We ran vdW-DF-cx on OsO<sub>2</sub>BrCl (space group No. 42) (remark: doubtful: it includes the strain energy of another functional's geometry) and found that its energy relative to the composition-weighted average of OsO<sub>2</sub>Cl<sub>2</sub> and OsO<sub>2</sub>Br<sub>2</sub> in their I4/mmm forms is 0.694 meV atom⁻¹.
We ran vdW-DF-cx on Os<sub>3</sub>O<sub>6</sub>Br<sub>5</sub>Cl (space group No. 42) (remark: doubtful: it includes the strain energy of another functional's geometry) and found that its energy relative to the composition-weighted average of OsO<sub>2</sub>Cl<sub>2</sub> and OsO<sub>2</sub>Br<sub>2</sub> in their I4/mmm forms is 0.287 meV atom⁻¹.